{"formula": "monoclinic ZrO2", "sg": "#14", "case": "V_O-Ca_Zr pair, charge -1, spin 1/2, on the O site with 3 Zr at a mean 2.09 Å, about C1 symmetry, nucleus: Zr with 7 O at 2.06 to 2.27 Å, 3.4 Å from the atom with the most spin", "xc": "DD-PBE0 on HSE06 geometries", "remark": "not checked against measurements", "e²qQ/h (⁹¹Zr) [MHz]": -26.5}
{"formula": "ZrHfO4", "sg": "#7", "case": "Al_Hf-Al_Hf pair, polar orthorhombic phase, Hf and Zr in alternate (001) planes, charge -1, spin 1/2, about C1 symmetry, nucleus: Zr with 7 O at 2.03 to 2.33 Å, 2.22 Å from the atom with the most spin", "xc": "HSE06", "remark": "this charge is never the stable one", "e²qQ/h (⁹¹Zr) [MHz]": -34.9, "EFG asymmetry parameter η": 0.84, "Voronoi atomic spin population ρ [electrons]": -0.008, "s-orbital spin population in the atom's PAW sphere [electrons]": -0.002, "d-orbital spin population in the atom's PAW sphere [electrons]": -0.006}